First-principles data

We ran MACE-MPA-0 (machine-learned potential) on Cs2KCoH6 (space group Fm-3m) (remark: without LO-TO splitting) and found that its maximum zone-center phonon frequency (no LO-TO splitting) is 1685 cm^-1.
We ran TM on Ti4N5 (space group I4/m, No. 87) and found that its ΔEf is -1.59 eV/atom.
We ran rev-vdW-DF2 on Zr6PtSi2 (space group P-62m) and found that its volume is 20.0 Å^3/atom.
When NiRu3Cu8 (space group P-3m1, No. 164) is calculated with HSEsol, the N(E) within ~0.4 eV of EF is 0.378 states/eV per atom.
We ran PET-OMat-S (machine-learned potential) on PbSi3Ge4 (space group P3m1, No. 156) and found that its volume is 24.4 Å^3/atom.
We ran hybrid DFT (HSE06) on LiZnGe (space group F-43m, No. 216) and found that its bulk modulus is 46 GPa.
When LiScIrSb (space group F-43m) is calculated with DFT (PBEsol), the reciprocal of the direction-averaged inverse hole effective mass is 0.333 m_e, the G_Hill is 68.52 GPa, the E_Hill is 175.3 GPa, the elastic tensor component C11 is 187.1 GPa and the elastic tensor component C12 is 104.6 GPa.
When GeCu2O4 (space group Fddd) (+2% biaxial strain in the (110) plane) is calculated with PBEsol+DMFT, the maximum long-time d-shell magnetic moment in the paramagnetic phase is 0.855 μ_B and the max. instantaneous d moment is 0.940 μ_B.
We ran PET-OMat-S (machine-learned potential) on TiCoPtAl (space group I-4m2, No. 119) and found that its ΔEf is -0.78 eV/atom.
We ran DFT-LDA on alpha-elemental nitrogen (space group Pa-3, No. 205) (pressure: 2 GPa) (remark: doubtful: the result may have an error that comes from the set-up or the analysis) and found that its min. optical phonon freq. at Γ (imag. as negative) is -25.98 cm^-1.
We ran DFT (r2SCAN) on LaZnGa2 (space group R-3m, No. 166) and found that its calculated density is 6.590 g/cm^3, its average nearest-neighbor distance is 2.724 Å, its unit-cell edge length a is 4.257 Å, its c is 16.55 Å and its average of the 6 shortest interatomic distances from the Zn site is 2.584 Å.
When Fr5CuO2Po (space group P4/mmm, No. 123) is calculated with DFT (r2SCAN) (remark: without LO-TO splitting), the maximum zone-center phonon frequency (no LO-TO splitting) is 601 cm^-1.